We ran DFT-r2SCAN on MnFe4Si3 in Amm2 and found that its enthalpy of formation is -0.27 eV atom⁻¹.
When orthorhombic Si6TcTi2(001) surface in C222, orthorhombic is calculated with DFT-r2SCAN, the surface energy γ is 1.93 J/m^2.
We ran r2SCAN+rVV10 on rhombohedral zinc hexafluorosilicate in R-3, rhombohedral and found that its volume per atom is 10.6 A^3/atom.
We ran r2SCAN+rVV10 on monoclinic BiIO3Te(100) surface in P2_1/c, monoclinic and found that its semi-local DFT electron affinity (EA) is 3.65 eV and its ionisation energy I at the semilocal level is 6.42 eV.